DFT results

r²SCAN run on PdInSb (F4̄3m) finished: states at Fermi level with spin-orbit coupling = 0.33 per eV per atom
r²SCAN run on V₆NiIr₅ (P2/m) finished: states at Fermi level with spin-orbit coupling = 0.80 per eV per atom, cohesive energy with spin-orbit coupling = 5.86 eV/atom
r²SCAN run on Ti₃VIr₂ (P3̄m1) finished: states at Fermi level with spin-orbit coupling = 0.61 per eV per atom, cohesive energy with spin-orbit coupling = 6.03 eV/atom
r²SCAN run on HfNbMnCo (F4̄3m) finished: states at Fermi level with spin-orbit coupling = 0.45 per eV per atom, cohesive energy with spin-orbit coupling = 5.17 eV/atom